[r2SCAN meta-GGA] MgIn5Ga2 [I4/mmm]: interband ε2 (0.5 eV) = 191, interband ε2 (0.75 eV) = 91, interband ε2 (1 eV) = 50, interband ε2 (1.25 eV) = 34, interband ε2 (1.5 eV) = 22, interband ε2 (2 eV) = 17
[r2SCAN meta-GGA] V4ZnGeC2 [P-6m2]: width of hyperbolic range = 0.00 eV, mean interband ε2 from 800 to 2500 nm = 44
[r2SCAN meta-GGA] BaNiSi2 [Pmmn]: nearest neighbours (Ni–Si) = 2.34 Å, nearest neighbours (Ba–Si) = 3.29 Å
[r2SCAN meta-GGA] Mg4Y3 [No. 139]: calculated band gap = 0.00 eV
[r2SCAN meta-GGA] HMgPRa [No. 156]: field gradient Vzz (P) = -1.14 ×10²¹ V/m², field gradient's asymmetry (P) = 0.00, field gradient Vzz (H) = 0.194 ×10²¹ V/m², field gradient's asymmetry (H) = 0.00, quadrupole coupling size (H) = 0.013 MHz, highest NQR line (H) = 0.010 MHz
[r2SCAN meta-GGA] TeTiZr [No. 62]: electrons per atom (filled shells, Zr 4d) = 3.4, band centre from the Fermi level (filled shells, Zr 4d) = -2.27 eV, electrons per atom (filled shells, Ti 3d) = 3.2, band centre from the Fermi level (filled shells, Ti 3d) = -1.51 eV, electrons per atom (filled shells, Te 5s) = 1.6, band centre from the Fermi level (filled shells, Te 5s) = -13.46 eV
[r2SCAN meta-GGA] TlAgHfSeS2 [P21/m]: electrons per atom (filled shells, Se 4p) = 4.7, band centre from the valence band top (filled shells, Se 4p) = -2.65 eV, electrons per atom (filled shells, S 3p) = 4.7, band centre from the valence band top (filled shells, S 3p) = -3.34 eV
[r2SCAN+U] Ag2F8GaNi [No. 10]: site moments (Ag) = 0.32 μB, site moments (Ni) = 1.76 μB
[HSE06 hybrid DFT] SrAg2HgBr6 [R3]: calculated least direct gap = 2.13 eV, calculated band gap with spin-orbit coupling = 2.10 eV, calculated least direct gap with spin-orbit coupling = 2.10 eV
[r2SCAN meta-GGA] FeIr3Ti4 [No. 139]: sizes of spin moments (with spin-orbit coupling, Fe) = 2.31 μB
[r2SCAN meta-GGA] NbNiRuZn [No. 216]: permittivity at 633 nm (ε1) = 8.4, permittivity at 633 nm (ε2) = 29
[r2SCAN+rVV10] Sr2Pd2Bi [Immm]: shear modulus = 21.5 GPa, Young's modulus = 57.7 GPa, Poisson ratio = 0.34, density = 7.71 g/cm³, hydrostatic bulk modulus = 58.6 GPa, universal anisotropy index = 1.6